Computed values

| Crystal | Theory | Remark | log10(k_des/s⁻¹) at 200 °C | log10(k_des/s⁻¹) at 300 °C | log10(k_des/s⁻¹) at 400 °C |
|---|---|---|---|---|---|
| AlH2Br adsorbed on the Mo(110) surface | detailed balance with unit sticking on rev-vdW-DF2 | this method missed its lab check on binding energies; some starts fell apart, so it may be short-lived | -15.8 | -10.1 | -6.2 |